formula  symmetry  functional  remark  ΔH_mix relative to CaAlTaO5 (C2/c) and CaGaTaO5 (C2/c) [meV per atom]
Ca2AlGaTa2O10  C2  r²SCAN+D3(BJ)  doubtful: it includes the strain energy of another functional's geometry  0.531